DFT results

Task: estimate the rev-vdW-DF2//r2SCAN+rVV10 result for the reaction O-H* + Hf(OiPr)4 → O-Hf(OiPr)3* + iPrOH (Hf(OiPr)4 = tetraisopropoxohafnium) at a full inhibitor layer of bis(dimethylamino)dimethylsilane (bound by SiMe2(NMe2)2 + H* → SiC4H12N* + C2H7N; 1.7 per nm²), less one molecule per cell, on amorphous HfO2 with 6.7 OH per nm² (1.19 nm² cell) (remark: not checked against measurements; crowded by its periodic images; one patch of a glass that a learned potential made).
Answer: barrier height measured from the adsorbed state 0.33 eV